First-principles data

Hf$_3$Ti$_2$TaN$_6$ (010) [C2/m, monoclinic], 4.7 Å thin film / PBEsol+DMFT / maximum dynamically screened moment of a d shell in the paramagnetic state 0.186 Bohr magnetons / maximum equal-time d-shell moment 1.475 Bohr magnetons / quasi-particle mass in units of the bare band mass 1.121
SnSi$_2$ [P2/m, monoclinic], As replacing Si (As$_\text{Si}$) (site 2 of 4), 1 out of 16 / GAM (remark: doubtful: it includes the strain energy of another functional's geometry) / substitution energy 0.2 eV
MgTi2C [R-3m] / PBEsol / theoretical bandgap 0.0 eV
L12 Fe$_3$Ge, Ni replacing Ge (Ni$_\text{Ge}$), 1 out of 8 / PBEsol / DOS within ~0.4 eV of E$_F$ 0.798 states/eV per atom / spin polarisation of the electronic states near the Fermi level -36.88 % / highest spin magnetic moment among all atomic sites 2.256 Bohr magnetons
Ba$_3$Cu$_3$Si$_2$ [R$\bar{3}$m, rhombohedral], neutral H interstitial (H$_\text{i}$), 32-atom supercell, referenced to the pure elements / vdW-DF-cx (remark: doubtful: it includes the strain energy of another functional's geometry) / defect formation enthalpy ΔH$_f$ -0.2 eV
Ca$_2$Pt$_3$Sb [R$\bar{3}$m, rhombohedral] / MS1 / DOS within ~0.4 eV of E$_F$ 0.432 states/eV per atom
HfPdSn [P63mc] / r²SCAN / a 4.478 Å / unit cell dimension c 6.898 Å
Sr$_2$Sb$_2$O$_2$Se$_3$ [C2/m, monoclinic] / r²SCAN / m$_e$* 0.31 m_0